First-principles data

Task: estimate the HSE06 result for cubic SrTiO3 (Pm-3m) (at 20 GPa).
Answer: calculated min. direct gap 3.888 eV
Experimentally, SrTiO3 (cubic perovskite, Pm-3m) at ambient pressure has a smallest direct gap of 3.75 eV (Γ-Γ).

Task: estimate the TPSS result for the cesium copper silver oxide Cs₆CuAgO₂ (P6̄m2).
Answer: calculated min. direct gap 1.591 eV

Q: What does revTPSS give for CsBaClI₂ (Pmmm) (on the lattice of CsPbClI2)?
A: The calculated min. direct gap is 3.240 eV.

Task: estimate the PBE0 result for Ti₂N₂O (Cmc2₁) (-2% biaxial strain in the (100) plane).
Answer: calculated min. direct gap 4.122 eV